At the r²SCAN+D4 level, wurtzite AlSb shows a formation enthalpy of -0.23 eV/atom. In experiments on AlSb (F-43m), the formation enthalpy is -50.2 kJ/mol.
According to r²SCAN+rVV10, Al1 Cu1 Te2 in I$\bar{4}$2d, tetragonal has a formation enthalpy of -0.40 eV/atom.
At the DFT (r2SCAN) level, Cu1 Hg2 Ti1 in Fm$\bar{3}$m, cubic (ISPIN = 1) shows a formation enthalpy of 0.07 eV/atom.
According to r²SCAN+rVV10, UO2(O2) in I4/mmm has a formation enthalpy of -1.91 eV/atom.
According to r²SCAN+rVV10, 3C-SiC in F$\bar{4}$3m, cubic has a formation enthalpy of -0.32 eV/atom. In experiments on it, the formation enthalpy is -65.3 kJ/mol (cubic, beta, 298.15 K).
At the DFT (r2SCAN) level, CePdBi2 in P4/nmm shows a formation enthalpy of -0.75 eV/atom.
At the HSE06+D3 level, Cl3 Hg1 Na1 in Pnma, orthorhombic shows a formation enthalpy of -1.28 eV/atom.
At the DFT (r2SCAN) level, Ga3 Ge4 Rh3 in R$\bar{3}$m, rhombohedral shows a formation enthalpy of -0.35 eV/atom.
At the r²SCAN+rVV10 level, Ce1 H2 N2 in P2$_{1}$, monoclinic (ISPIN = 1) shows a formation enthalpy of -0.92 eV/atom.
At the DFT (r2SCAN) level, cubic BaFeO$_{3}$ in Pm$\bar{3}$m, cubic shows a formation enthalpy of -2.20 eV/atom.
According to DFT (r2SCAN), La3Rh4Ge4 in Immm has a formation enthalpy of -1.00 eV/atom.
At the DFT (r2SCAN) level, PbCl2-type BaF$_{2}$ shows a formation enthalpy of -4.16 eV/atom. Experiment gives BaF2 (Fm-3m) a formation enthalpy of -1200 kJ/mol (298 K).
At the DFT (r2SCAN) level, Al1 Si2 Ti5 Y2 in I4/mmm, tetragonal shows a formation enthalpy of -0.54 eV/atom.
According to DFT (r2SCAN), tetragonal PbTiO$_{3}$ in P4mm, tetragonal has a formation enthalpy of -2.54 eV/atom. Experiment gives PbTiO3 (P4mm) a formation enthalpy of -286.5 kcal/mol (distorted CaTiO3 type, 298 K).
According to DFT (r2SCAN), Fe1 Mn1 O6 Sr2 in Fm$\bar{3}$m, cubic has a formation enthalpy of -2.42 eV/atom.
At the r²SCAN+rVV10 level, Al1 Au1 Ba1 in P6$_{3}$/mmc, hexagonal shows a formation enthalpy of -0.55 eV/atom.
According to DFT (r2SCAN), F2 Rh1 in P2$_{1}$/c, monoclinic has a formation enthalpy of -1.39 eV/atom.
At the DFT (r2SCAN) level, Ni3 Sc1 in Pm$\bar{3}$m, cubic shows a formation enthalpy of -0.36 eV/atom.
According to DFT-PBE, Ba2 Ir1 in P4$_{2}$/mnm, tetragonal has a formation enthalpy of -0.09 eV/atom.
At the DFT (r2SCAN) level, BaSc2Rh4 in P4/mmm shows a formation enthalpy of -0.43 eV/atom.
At the DFT (r2SCAN) level, La1 Pb1 Sb1 Th1 in P4/mmm, tetragonal shows a formation enthalpy of -0.97 eV/atom.
At the DFT (r2SCAN) level, B2 F8 Rb1 Tl1 in R$\bar{3}$m, rhombohedral shows a formation enthalpy of -3.03 eV/atom.
At the r²SCAN+rVV10 level, Ge2 Rh2 Th1 in I4/mmm, tetragonal shows a formation enthalpy of -0.93 eV/atom.
According to DFT (r2SCAN), Be4 Fe8 H1 Si4 in Pm, monoclinic (ISPIN = 1) has a formation enthalpy of -0.08 eV/atom.